Task: estimate the rev-vdW-DF2 result for Sc(Me-amd)Cp2 adsorbed on Sc/Si-terminated ScSi(010) (axes c < a < b) (Me-amd: N,N'-dimethylacetamidinate) (remark: an adsorbate's ring lies on the surface, and has nearly left its metal; some starts fell apart, so it may be short-lived).
Answer: minimum bond length from adsorbed-species scandium to surface silicon 2.74 Å, nearest-neighbor distance from adsorbate Sc to surface Sc 3.27 Å, minimum bond length from adsorbed-species nitrogen to surface scandium 2.17 Å, minimum bond length from adsorbed-species carbon to surface scandium 2.55 Å, minimum bond length from adsorbed-species hydrogen to surface scandium 2.23 Å and r_max(Sc–N), adsorbate-internal bonds 2.50 Å